compound & space group & system & theory & remark & result \\
\hline
reaction Hf(N(CH3)2)3(NH)* → Hf(N(CH3)2)2(NH)* + N(CH3)2* on Hf/N-terminated HfN(100) & - & - & harmonic transition-state theory on rev-vdW-DF2 & this method missed its lab check on barriers & log10 of the forward rate constant in s⁻¹ (200 °C) 2.3; log10 of the forward rate constant in s⁻¹ (300 °C) 4.2; log10 of the forward rate constant in s⁻¹ (400 °C) 5.5; log10 of the backward rate constant in s⁻¹ (300 °C, per site at unit coverages) 7.6 \\
NiCl2 adsorbed on Ni/Si-terminated NiSi(111) precovered with 7.8 Ni per nm² & - & 1.16 nm² cell & rev-vdW-DF2 & it may split as it lands & net Bader charge on the adsorbate -0.82 e; work function change on adsorption 0.38 eV; highest harmonic wavenumber of the adsorbate 254 cm-1 \\
protonolysis reaction SnClF(g) + HF(g) → SnF2(g) + HCl(g) & - & - & PBE0-D3(BJ)//ωB97X-D3(BJ) & - & reaction enthalpy at 298 K 23.7 kJ/mol \\
RuSi & Pm-3m & interstitial In & optB86b-vdW on r²SCAN geometries & not checked against measurements; it pushes an atom of Si off its site & solution energy (against bulk In) 7.59 eV \\
slab model of the orthorhombic Pca21 ZrO2 (001) surface (free-standing, 6 cation layers) & - & P along c, 1×2 supercell, 2 × (OH⁻ on the P+ face, H⁺ on the P− face), 1 Y_Zr and 1 H_i per 53 Å² cell, dopants in the surface cation layer of the P+ face & r²SCAN+rVV10 & this method missed its lab check; includes a lasting rearrangement of the host & segregation energy from the film's middle (negative if favorable) -0.997 eV per Y \\
bare m-ZrO2(-111) surface & - & surface O atom (bonded to 2 Zr, and to C of the adsorbate; 0.1 Å above the adsorbate-free surface's top heavy atom) beside intact adsorbed W(CO)6, adsorbate coverage of 0.75 per nm² & r²SCAN on r²SCAN+rVV10 geometries & - & Bader charge of O (ground state) -1.31 e; Bader charge of O (with the core hole, counting its charge) -0.79 e \\
Mn diffusion along the Σ7 (111) twist grain boundary in fcc Cu & - & - & PBEsol & the same calculation in r2SCAN missed its lab check & segregation energy from its most stable site in bulk Cu (negative if bound) -0.02 eV \\
the aqueous cleavage of the Si-N bond of Si(OH)3-N(CH3)SiH3 (a cluster model of SiCN) by HF2⁻ & - & 3 further explicit waters, etchant at 1 mol/L, associative path & ωB97M-V/SMD//B3LYP-D4 & this method missed its lab check; ωB97M-V's Si-N barriers are far below those from measured etch rates & Gibbs energy barrier at 25 °C (largest rise from the reactants or any minimum reached first) 50.9 kJ/mol; log10 of the Eyring rate per bond in s⁻¹ (25 °C, 1 mol/L of etchant) 3.9; log10 of the second-order Eyring rate constant per bond in L mol⁻¹ s⁻¹ (25 °C, dilute limit) 3.9 \\
bare Rh(111) & - & ordered monolayer of the carboxylic acid C5H10O2 (R-COOH → RCOO* + ½ H2, R = butyl), 5.36 molecules per nm², 1 per cell & optB88-vdW on rev-vdW-DF2 geometries & not checked against measurements; noisy by about 0.05 eV & work function of the uncoated surface 5.46 eV \\
4H-SiC & - & yttrium at the silicon position (Y_Si), 4H, Si(k) site, neutral charge state, 1 unpaired electron, defect concentration 1 × 10²⁰ cm⁻³, directionally averaged & HSE06 (partly with r²SCAN force constants) + T-matrix and Boltzmann transport & the same calculation in r2SCAN missed its lab check; leaves out scattering by the defect's spin or reorientation; rough, as its electronic state depends on the k-points & reduction of the lattice thermal conductivity at 300 K 69 %; added thermal resistivity at 300 K 4.8 m K/kW \\
Si0.5Ge0.5(100)-(2×1), with one Cl on each dimer atom & - & etch step Cl2(g) → Cl (held as an anion, near the surface but with no covalent bond to it) + Cl (on the site's own Ge and its neighbour Si), with the surface's Ge-Si (the named bond) parted (the first reaction of Cl2 near the Ge-Si dimer bond of (*Si)2(*SiCl)GeCl), near the site: one Si atom starts bonded to Cl at 2.04, Ge at 2.38, Ge at 2.39, Ge at 2.46 Å, 1.22 nm² cell & HSE06-D3(BJ)//r²SCAN+rVV10 with a ωB97M-V cluster correction & not checked against measurements; one random arrangement of the alloy & adsorption energy before reaction (negative if bound) -0.18 eV; reaction energy (from the separated reactants to the product) 0.23 eV \\
short-circuited CoSi2(111)/Al0.86B0.14N(0001)/CoSi2(111) capacitor with a wurtzite film and Si-terminated electrodes & - & 8 cation planes thick, ordered alloy with zigzag chains of the rarer cation, fluorite-type CoSi2 strained to fit the film, abrupt single-domain model, at the interface that the polarization points toward & r²SCAN+rVV10 & not checked against measurements; the electrode is strained by up to 7.1%; an electrode reconstructed & distance from the film's outermost cations to the electrode's first plane 2.34 Å; buckling of the electrode's first plane 0.10 Å; Bader charge of the nearer half of the electrode -4.98 e/nm²; mean Bader charge of the film's outermost N -2.37 e; greatest height of the film's N beyond its outermost cations -0.47 Å \\
an N vacancy near the interface of Si3N4 on GaN(1-100) & - & 1.6 Å into the GaN from interface 2, at a site bonded to 4 Ga, Fermi level at the VBM of GaN, against N2 molecules & HISS & one site in one model; not converged with the cell's size; not checked against measurements & formation energy (charge +3) -1.61 eV \\
bare Co(0001) & - & ordered monolayer of the sulfonic acid C6H6O3S (R-SO3H → RSO3* + ½ H2, R = phenyl) & r²SCAN+rVV10 on rev-vdW-DF2 geometries & this kind of calculation missed its lab check & packing density with the lowest energy per molecule (out of 3.17, 3.81 and 4.76) 4.76 molecules/nm² \\
clean W(110) + 7.1 H/nm² & - & recoil ejection of W from the surface, 0 K, 0.85 nm² cell, W kicked outward along the normal, 10 W-W and 3 W-H bonds to the surface, 1.07 Å below the topmost atom & r²SCAN+rVV10 on r²SCAN geometries & the same calculation in r2SCAN missed its lab check on differences between elements' cohesive energies; the free atom's calculated spin isn't the real one's & frozen-atom removal energy (to take neutral W far away with every atom frozen) 10.59 eV \\
amorphous phase of In-Ga-Zn-O with 4:1:1 cation stoichiometry & - & O atom (neighbours In at 2.04 Å (which has 5 O), In at 2.10 Å (5 O), In at 2.11 Å (5 O), In at 2.44 Å (7 O)), defect-free, quenched sample 7, rearranged to a lower-energy structure, broadened by 1 eV, energy axis aligned to the experimental ZnO peak & LAK with a full core hole on r²SCAN geometries & such values missed their lab check; a learned potential made the glass & onset of the O K-edge absorption (where the cross-section reaches 0.25 Mb) 531.79 eV; centroid of the O K-edge absorption (over 528 to 548 eV) 538.36 eV; peak energy of the O K-edge absorption (1st of 2 peaks) 533.3 eV; peak energy of the O K-edge absorption (2nd of 2 peaks) 539.1 eV \\
bixbyite In2O3 & - & titanium at the indium position complexed with a vacancy on the indium sublattice (Ti_In–V_In), In sites: CN = 6 to O, d_avg = 2.18 Å, and CN = 6 to O, d_avg = 2.19 Å, M = 1 μB (q = -1), 0 μB (q = -2), metastable at q = -1 & HISS & one charge is never the lowest (negative U); such barriers missed their lab check, and real ones can be far lower & classical capture barrier from the configuration-coordinate curves (electron capture at charge -1) 0.01 eV; Marcus capture barrier (electron capture at charge -1) 0.01 eV \\
amorphous Al2O3 with an areal fluorine density of 7.2 atoms/nm² & - & etch step *AlF + *O + HF(g) + HF(g) → *AlF-F + *O-H + HF(g) (HF splitting its H-F bond over AlF and O, with a second HF as the proton's relay), one Al at the site, coordinated before reaction to one F (1.78 Å) and four O (1.80, 1.88, 1.88, 1.88 Å), cell area 1.11 nm² & HSE06-D3(BJ)//r²SCAN+rVV10 & not checked against measurements; a better way to the gas may need less; a higher saddle may lie on the way; a lower path may exist; one patch of a glass that a learned potential made; one site of one small amorphous model; the surface is metastable, as it has a lower form & overall barrier (largest rise from any state to a later one, desorption included) 1.04 eV \\
hexagonal 2H-MoSe2 (P63/mmc) with Se sites 1% occupied by I (3.2×10²⁰ dopants/cm³) & - & bulk layered material, ordered neutral dopants, lattice constants fixed at pristine r2SCAN+rVV10 values, SOC neglected & TASK on r²SCAN+rVV10 geometries & not checked against measurements; its carriers are neither clearly free nor bound & energy of the conduction valley at 0.25 of the way from K to H relative to the band edge (undoped host) 0.032 eV; depth of the valence valley at K below the valence band edge (undoped host) 0.330 eV; change on doping in the depth of the valence valley at K below the valence band edge -0.008 eV \\
reaction of 5 Mo(C6H6)2(g) with 3 SiH3N(CH3)2(g) to give Mo5Si3(s), 10 C6H6(g), 3 CH3NCH2(g) and 6 H2(g) & - & - & CCSD(T) with measured sublimation enthalpies and rev-vdW-DF2's formation energy of the solid & - & reaction enthalpy at 298 K -8.01 eV \\
amorphous In-Ga-Zn oxide (In:Ga:Zn = 1:1:4) & - & Ga atom (bonded to 4 O; 3.28 Å from the defect) at interstitial H (charge -1; as a hydroxyl; nearest metals Zn at 2.3 Å, Zn at 2.5 Å, Zn at 2.5 Å, Zn at 2.6 Å and Ga at 2.9 Å) & r²SCAN & not checked against measurements; a learned potential made the glass; it may ionize in a larger cell; metals trap two of the electrons, and in HSE06 such forms are almost never as stable as charge +1; includes a lasting rearrangement of the glass; without the cell's charged background, about 0.2 eV higher per unit of positive charge; with the core hole its sign may differ & initial-state Ga 1s binding-energy shift (relative to its element's mean in the defect-free film) -0.38 eV; initial-state Ga 1s binding-energy shift (relative to the same atom without the defect) -0.06 eV \\
bare GaAs(110) following fluorine adsorption, 3.0 × 10¹⁴ cm⁻² F added & - & removal of one surface atom as AsF3(g), lateral cell area of 1.35 nm² & rev-vdW-DF2//r²SCAN+rVV10 & not checked against measurements; a rebuilt layer, which a real surface needn't reach; an upper bound & removal energy (at the easiest site found, with any ligands taken from the surface) 3.69 eV \\
monoclinic HfO2 & P21/c & S on O's site next to Sn on Hf's site, charge -1, spin 1/2, on the O site with 3 Hf at a mean 2.08 Å, about C1 symmetry, nucleus: O with 3 Hf at 2.14 to 2.22 Å, 1 Sn at 2.20 Å and 1 O at 2.46 Å, 2.2 Å from the atom with the most spin & HSE06 & this charge is never the stable one & net p spin on the atom (in its PAW sphere) 0.063 electrons \\
amorphous ternary oxide containing gallium and zinc in a mole ratio of 1 to 1 & - & O atom (neighbours Ga at 1.86 Å (which has 4 O), Ga at 1.93 Å (4 O), Ga at 1.97 Å (4 O); 1.86 Å from the defect) at an O vacancy (charge +2; the missing O was bonded to 2 Ga and 1 Zn; nearest metals Ga at 2.0 Å, Ga at 2.4 Å, Zn at 2.7 Å, Ga at 3.5 Å and Ga at 3.7 Å) & r²SCAN ΔSCF & not checked against measurements; a learned potential made the glass; without the cell's charged background, about 0.2 eV higher per unit of positive charge & core-level O 1s binding-energy shift (relative to its element's mean in the defect-free film) 0.86 eV \\